Simulation summary

Q: What does RPBE//rev-vdW-DF2 give for the CH₃C(CH)O + O → CH₃C(C)O + OH reaction with all species adsorbed on Cu(111)?
A: The E_act vs. separately adsorbed reactants is 1.27 eV.

Task: estimate the optB88-vdW//rev-vdW-DF2 result for the reaction of adsorbed cyclo[C(O)CCHCH₂CCHCHCH₂] with adsorbed O to adsorbed cyclo[C(O)CCHCHCCHCHCH₂] and OH on Rh(211) (remark: the same calculation in rev-vdW-DF2 missed its lab check).
Answer: E_act vs. separately adsorbed reactants 1.23 eV

Task: estimate the r2SCAN+rVV10//rev-vdW-DF2 result for the reaction W(N(CH3)2)* + H* → W* + HN(CH3)2* on W(110) (remark: the same calculation in rev-vdW-DF2 missed its lab check; the saddle is only one stage's, and another may be higher; DFT didn't follow the whole path).
Answer: E_act vs. separately adsorbed reactants 1.30 eV

Q: What does RPBE//rev-vdW-DF2 give for the reaction dmbd* + O* → CH3C(CH)C(CH2)CH3* + OH* on Ru(10-15) (dmbd: 2,3-dimethylbutadiene)?
A: The E_act vs. separately adsorbed reactants is 2.14 eV.